First-principles data

low-density amorphous structure of InGaZnO$_{4}$ at 5.24 grams per cubic centimetre, 24 Ga atoms, defect-free, quenched sample 3 by HSE06 on r2SCAN geometries (remark: such values missed their lab check; a learned potential made the glass) => overall mean magnitude of the ⁷¹Ga NMR quadrupolar coupling C_Q 17.4 MHz, average absolute nuclear quadrupole coupling constant (C_Q) of ⁷¹Ga for the 21 sites with 4-fold oxygen coordination 17.7 MHz, average absolute nuclear quadrupole coupling constant (C_Q) of ⁷¹Ga for the 3 sites with 5-fold oxygen coordination 15.2 MHz
non-crystalline In–Ga–Zn oxide with [In]:[Ga]:[Zn] = 2:1:1, 18 Ga atoms, defect-free, quenched sample 4 by HSE06 on r2SCAN geometries (remark: such values missed their lab check; a learned potential made the glass) => overall mean magnitude of the ⁷¹Ga NMR quadrupolar coupling C_Q 14.4 MHz, average absolute nuclear quadrupole coupling constant (C_Q) of ⁷¹Ga for the 11 sites with 4-fold oxygen coordination 15.0 MHz, average absolute nuclear quadrupole coupling constant (C_Q) of ⁷¹Ga for the 6 sites with 5-fold oxygen coordination 12.9 MHz